Task: estimate the MACE-MPA-0 (machine-learned potential) result for IrRh$_{2}$CoAl$_{4}$ in No. 166.
Answer: average volume per atom 13.2 Å³ per atom

Task: estimate the optPBE-vdW result for Re3Fe in P63/mmc (remark: doubtful).
Answer: net magnetic moment μ 0.13 μB per atom

Task: estimate the HLE17 result for alpha-Ga2O3 in R-3c.
Answer: calculated bandgap 3.44 eV
Experiment gives it a band gap of 5.1 eV (α, corundum).

Q: What does OFR2 give for Ru$_{2}$In$_{3}$Pb in No. 47?
A: The D(E) averaged from about 0.4 eV below to about 0.4 eV above E$_{F}$ is 0.590 states/eV per atom.

Q: What does PBEsol+DMFT give for NbSnS$_{3}$Se in No. 156?
A: The calculated bandgap is 0.00 eV.

Q: What does HSE06 give for V$_{2}$CSb in No. 194 ((0001) biaxial strain, ε = +3%)?
A: The D(E) averaged from about 0.2 eV below to about 0.2 eV above E$_{F}$ is 0.568 states/eV per atom, the total energy per atom referenced to zero strain is 24.78 meV/atom and the average of the two in-plane principal stresses (tension taken as positive) is 9.194 GPa.

Q: What does r²SCAN give for Sn$_{2}$SiC in No. 160?
A: The ρ$_{calc}$ is 5.848 g/cm^3, the average nearest-neighbor distance is 2.327 Å, the unit cell dimension a is 3.276 Å, the cell parameter along the c axis is 50.89 Å and the avg. NN distance at the Sn site (4 neighbors) is 2.892 Å.

Task: estimate the r²SCAN result for Ga$_{3}$Al$_{5}$N$_{7}$As in No. 156.
Answer: ΔE$_{f}$ -1.03 eV atom⁻¹

Q: What does rVV10 give for Ti$_{5}$NbNi$_{6}$ in No. 71?
A: The calculated bandgap is 0.00 eV.

Task: estimate the r2SCAN+D3(BJ) result for CH6BF4N3 in R3m (at 2 GPa).
Answer: reciprocal of the direction-averaged inverse hole effective mass 3.093 m0

Q: What does HSE06 give for TiZnGa in P63/mmc?
A: The calculated bandgap is 0.00 eV.

Task: estimate the EAM (force field) result for Fe$_{2}$Co$_{3}$Cu$_{3}$ in No. 115.
Answer: G$_{H}$ 49.75 GPa, Young's modulus (Voigt–Reuss–Hill average) 132.2 GPa, C11 156.4 GPa, C12 113.2 GPa, C13 115.7 GPa and C33 154.2 GPa

Task: estimate the LDA result for MoPd$_{7}$ in No. 139.
Answer: D(E) averaged from about 0.2 eV below to about 0.2 eV above E$_{F}$ 0.960 states/eV per atom

Q: What does DD-RSH-CAM give for RbAuF$_{6}$ in No. 148 ((0001) biaxial strain, ε = +0.5%)?
A: The calculated bandgap is 8.60 eV.

Q: What does PBEsol give for Cd5ZnS3Se3 in P3m1?
A: The effective mass of electrons is 0.09 m0.

Task: estimate the rev-vdW-DF2 result for LiFeI$_{4}$ in No. 10 (magnetic moments reversed on every other (100) plane).
Answer: D(E) averaged from about 0.4 eV below to about 0.4 eV above E$_{F}$ 0.887 states/eV per atom

Q: What does r²SCAN give for YGe$_{2}$ in No. 141 ((001) biaxial strain, ε = -1%)?
A: The average volume per atom is 21.4 Å³ per atom.

Q: What does r²SCAN give for Co3Pt in I4/mmm?
A: The D(E) averaged from about 0.2 eV below to about 0.2 eV above E$_{F}$ is 0.887 states/eV per atom, the spin polarization near E$_{F}$ is -69.68 % and the maximum local spin moment is 2.008 μ_B.

Q: What does optB88-vdW give for CsFe$_{2}$Bi$_{2}$ in No. 139?
A: The calculated bandgap is 0.00 eV.

Q: What does PET-OMat-S (machine-learned potential) give for Li$_{8}$Ga in No. 139 (remark: doubtful: it relaxed to a cell whose proportions differ from the given one's by over 8%)?
A: The bulk modulus B$_{0}$ is 18 GPa.

Q: What does PET-MAD-S 1.6 (machine-learned potential) give for ZrTiIr6 in Fm-3m (+1.6% uniaxial strain along [001])?
A: The total energy per atom referenced to zero strain is 3.401 meV/atom and the σ (uniaxial, tension positive) is 4.721 GPa.

Q: What does PBEsol+SOC give for VP$_{2}$S$_{6}$ in No. 146?
A: The net magnetic moment μ is 0.11 μB per atom.

Task: estimate the PBEsol result for ScPo in No. 194 (remark: without LO-TO splitting).
Answer: top zone-centre optical mode 194 cm⁻¹

Q: What does HSE06 give for CaAu$_{5}$Si$_{2}$ in No. 71?
A: The calculated bandgap is 0.00 eV.